We ran r2SCAN+rVV10 on Tm$_3$S$_4$ in Cmmm, no. 65 (anion: S) and found that its reaction energy for hydrolysis to H$_2$S is -2.49 eV per H₂O.
We ran HSE06+D3 on SnS in Pnma, no. 62 (anion: S) and found that its reaction energy for hydrolysis to H$_2$S is 0.42 eV per H₂O.
When Ti2S in Pnnm (anion: S) is calculated with r2SCAN, the reaction energy for hydrolysis to H$_2$S is -1.85 eV per H₂O.